Calculated properties

a near-interface V_C at the polar faces of 4H-SiC under nitrided SiO<sub>2</sub> (3.2 Å into the 4H-SiC from interface 2, the C face, (000-1), of 4H-SiC against nitrided SiO2, at a site bonded to 4 Si) was studied in r2SCAN (remark: one site in one model; shallow levels aren't counted; includes a wider rearrangement of the stack; the carrier is trapped on other atoms nearby; involves a charge that breaks a bond of the interface's own), where its favoured charge state with the Fermi energy at the 4H-SiC VBM equals 2 e and its stable charge state at the CBM of 4H-SiC equals -1 e.